Calculated properties

| formula | case | method | remark | result |
|---|---|---|---|---|
| amorphous 1:2:1 indium-gallium-zinc oxide | O atom (bonded to 1 In and 2 Ga; 3.25 Å from the defect) at an O vacancy (charge 0; the missing O was bonded to 1 In, 1 Ga and 1 Zn; nearest metals Ga at 1.6 Å, Zn at 1.8 Å, In at 2.5 Å, Zn at 3.2 Å and Ga at 3.3 Å) | HSE06 on r2SCAN geometries | such values missed their lab check; a learned potential made the glass | ¹⁷O quadrupolar coupling constant C_Q 6.44 MHz |
| amorphous Ga2O3 | O atom (neighbours Ga at 1.77 Å (which has 4 O), Ga at 1.90 Å (5 O), Ga at 1.97 Å (6 O); 2.58 Å from the defect) at interstitial H (charge -1; as H on metal; nearest metals Ga at 1.6 Å, Ga at 2.0 Å, Ga at 3.1 Å, Ga at 3.6 Å and Ga at 3.6 Å) | r²SCAN | such values missed their lab check; a learned potential made the glass; usually not the lowest form at this charge | ¹⁷O quadrupolar coupling constant C_Q 5.05 MHz; asymmetry parameter η of the electric field gradient tensor 0.68 |
| amorphous Ga-Zn oxide (Ga:Zn = 1:2) | O atom (bonded to 4 Zn; 2.68 Å from the defect) at an O vacancy holding two H (charge 0; as two H on metals; the missing O was bonded to 1 Ga and 3 Zn; nearest metals Ga at 1.7 Å, Zn at 2.2 Å, Zn at 2.4 Å, Zn at 2.5 Å and Zn at 3.3 Å) | HSE06 on r2SCAN geometries | such values missed their lab check; a learned potential made the glass; includes a lasting rearrangement of the glass | ¹⁷O quadrupolar coupling constant C_Q 3.17 MHz |
| amorphous Ga-Zn mixed oxide with a molar Ga-to-Zn ratio of 1:1 | O atom (bonded to 2 Ga and 1 Zn at 1.84 to 1.95 Å), defect-free, quenched sample 4 | r2SCAN with semicore states | such values missed their lab check; a learned potential made the glass | ¹⁷O quadrupolar coupling constant C_Q 4.63 MHz |
| amorphous In-Ga mixed oxide with a molar In-to-Ga ratio of 3:1 | O atom (bonded to 3 In; to 3 In and 1 Ga without the defect; 3.95 Å from the defect) at an O vacancy (charge +2; the missing O was bonded to 3 In and 1 Ga; nearest metals In at 2.1 Å, In at 2.2 Å, In at 2.6 Å, Ga at 2.6 Å and In at 3.6 Å) | LAK on r2SCAN geometries | such values missed their lab check; a learned potential made the glass | ¹⁷O quadrupolar coupling constant C_Q 3.67 MHz |
| amorphous In-Ga-Zn oxide (In:Ga:Zn = 2:1:3) | O atom (bonded to 3 In and 1 Zn; 2.69 Å from the defect) at an O vacancy holding two H (charge +2; as one H on metal and a hydroxyl; the missing O was bonded to 4 In; nearest metals In at 2.2 Å, In at 2.2 Å, In at 2.5 Å, Zn at 3.0 Å and In at 3.1 Å) | HSE06 on r2SCAN geometries | such values missed their lab check; a learned potential made the glass; includes a lasting rearrangement of the glass | ¹⁷O quadrupolar coupling constant C_Q -1.91 MHz |
| amorphous-phase In2O3 | O atom (bonded to 4 In at 2.11 to 2.24 Å), defect-free, quenched sample 5 | r2SCAN with semicore states | such values missed their lab check; a learned potential made the glass | ¹⁷O quadrupolar coupling constant C_Q -2.08 MHz |
| amorphous In-Ga mixed oxide with a molar In-to-Ga ratio of 1:1 | O atom (bonded to 3 In and 1 Ga; 3.09 Å from the defect) at an O vacancy (charge 0; the missing O was bonded to 1 In and 2 Ga; nearest metals Ga at 1.5 Å, In at 1.6 Å, Ga at 2.6 Å, Ga at 3.3 Å and In at 3.4 Å) | LAK on r2SCAN geometries | such values missed their lab check; a learned potential made the glass | ¹⁷O quadrupolar coupling constant C_Q -1.80 MHz |